Calculated properties

Task: estimate the transition-state theory on optB88-vdW//r2SCAN+rVV10 result for the reaction C8H17S* + H2 → OctSH + H* at a full inhibitor layer of 1-octanethiol (bound by OctSH → C8H17S* + ½ H2; 5.6 per nm²) on bare TiN(100) (1.78 nm² cell, gas at 10 Pa) (remark: r2SCAN+rVV10 missed its lab check on layers' densities and losses; a higher saddle may lie on the way).
Answer: log10 of the reverse rate constant in s⁻¹ (250 °C) 12.3 and log10 of the reaction probability per collision (250 °C) -20.2